LiAlNb2TeSe3Cl3 in R3
functional: optB86b-vdW
formation enthalpy: -1.21 eV/atom

BiPd in P4/nmm, #129
functional: optB86b-vdW
D_calc: 10.98 g/cc
energy relative to competing phases: 191 meV atom⁻¹
density of states at the Fermi energy: 0.62 per eV per atom
measured: BiPd (sobolevskite, P63/mmc): density = 11.88 g/cm³ (X-ray density)

(100) anatase hafnium oxide surface
functional: r2SCAN
specific surface energy: 1.19 J/m²

pyrochlore lutetium stannate
functional: HSE06
magnetic moment: 0.00 Bohr magnetons per atom